{"formula": "Sc2F3Br3", "case": "sheet", "xc": "WC", "remark": "doubtful", "EA [eV]": 3.21}
{"formula": "ordered W0.75Mo0.25S2", "sg": "P-6m2", "case": "neutral V_S (site 1 of 4), pure-element reservoirs, 48-atom supercell", "xc": "PET-OMat-S+D3(BJ) (machine-learned potential)", "formation enthalpy [eV]": 3.55}